Calculated properties

formula	symmetry	system	theory	remark	result
Ag6Cu	R-3	-	EAM (force field)	-	minimum optical phonon frequency ω_min at the Γ point (imaginary modes negative) 91.63 cm^-1
N2TaY	P6_3/mmc	-	PET-MAD-S 1.6 (machine-learned potential)	-	minimum optical phonon frequency ω_min at the Γ point (imaginary modes negative) 96.95 cm^-1
Co8N	Fm-3m	-	HSE06	-	max. atomic spin moment ms 2.010 μB
F5NaORb2Zr (100) surface	I4mm	6.1 Å thick layer	PBEsol	-	valence band maximum below the vacuum level 6.19 eV
RuIr2Co	I-4m2	-	HSE06	-	D(E) averaged from about 0.4 eV below to about 0.4 eV above EF 0.838 states/eV per atom
Co2CrW	P4/mmm	-	r²SCAN	-	cell length a 3.600 angstrom; c-axis lattice parameter 3.610 angstrom
Au3Ga2Y	C2/m	-	PET-MAD-S 1.6 (machine-learned potential)	-	V/N 18.9 Å^3/atom
ZrAuZn2	F-43m	Cd substituting for Zn (next to 4 Au and 4 Zn), 1 in 16	AM05	doubtful: it includes the strain energy of another functional's geometry	ΔE_sub 0.16 eV
MgCu6Al	P-6m2	neutral Cu vacancy (site 1 of 2), 24-atom cell, from the pure elements	r²SCAN	-	formation energy E_f 0.84 eV
V7Mo2	C2/m	(100) surface, 9.0 Å film	LDA	doubtful: it includes the strain energy of another functional's geometry	surface energy σ 3.28 J/m²
P3Tc2	-	(100) film, about 10 Å thick, with antimony in place of the outermost phosphorus	HSE12	-	WF 4.72 eV
Bi4Sb2S2Te7	P1	-	HSE06+D3(BJ)	-	calculated minimum direct band gap 0.572 eV
Ni2Rh5	I4/mmm	Ni_Rh^{×} (site 1 of 3), 35-atom cell, Ni-rich growth conditions	PBEsol	-	formation energy E_f 0.26 eV
delta-Al3Pd2 (11-20) surface	P-3m1	8.4 Å thick layer	r²SCAN	-	surface energy σ 1.50 J/m²
Al4N2SSi	Fmm2	-	PBEsol	-	V/N 15.1 Å^3/atom
C4HfNb5	P-1	-	PBEsol	doubtful: it relaxed to a cell whose proportions differ from the given one's by over 8%	D(E) averaged from about 0.4 eV below to about 0.4 eV above EF 0.441 states/eV per atom
Al2CaPtZn (100) surface	I4mm	6.2 Å thick layer	r²SCAN	-	surface energy σ 1.20 J/m²
In3O2Sr7	P2/m	Bi_In (next to 2 In and 10 Sr), substitution level 1/6	PET-MAD-S 1.6 (machine-learned potential)	-	ΔE_sub -1.02 eV
M'-LuO4Ta	-	Cd_Lu, substitution level 1/4	r²SCAN	-	ΔE_sub 8.92 eV
Tl2TiFCl4	P4/mmm	-	r²SCAN	-	max. atomic spin moment ms 0.740 μB
Ag2CaIn	P6_3/mmc	-	PBEsol	-	B0 64 GPa
wurtz-stannite Ag2CdS4Si	-	Zn_Ag, substitution level 1/8	HSE06	-	ΔE_sub 0.85 eV
BaGeZn	Cmcm	-	HSEsol	-	calculated energy gap 0.00 eV
AuCuIn4 (101) surface	P4/mmm	7.4 Å thick layer	WC	-	WF 3.89 eV
CoS2Te	R-3m	V_Co^{×}, 28-site supercell	r2SCAN+rVV10	-	D(E) averaged from about 0.4 eV below to about 0.4 eV above EF 0.379 states/eV per atom
Zr2PdAu	P4/mmm	Hg substituting for Au, 1 in 8	optB88-vdW	-	D(E) averaged from about 0.4 eV below to about 0.4 eV above EF 0.992 states/eV per atom
Al2BaSn2 (100) surface	P4/nmm	10.1 Å thick layer	rev-vdW-DF2	-	WF 3.78 eV
S3Sr (100) surface	P-42_1m	10.0 Å thick layer	GW (G₀W₀@r2SCAN)	-	calculated energy gap 3.32 eV
S7SeV2W2	P3m1	-	rVV10	-	cell length a 3.230 angstrom; c-axis lattice parameter 24.71 angstrom
FeSb3Te4Y8	R-3m	-	PBEsol+DMFT	-	largest screened d-shell local moment in the paramagnetic phase 0.263 μB; maximum equal-time d-shell moment 1.754 μB; quasi-particle mass in units of the bare band mass 1.055
Ba2Ag4Bi3Sb	C222	Mn substituting for Bi (5-fold site), 1 in 9	LDA	doubtful: it includes the strain energy of another functional's geometry	ΔE_sub 2.78 eV
La6SbSn	P4/mmm	V_Sb^{×}, 32-atom supercell, referenced to the pure elements	HSE06	doubtful: it includes the strain energy of another functional's geometry	formation energy E_f 4.24 eV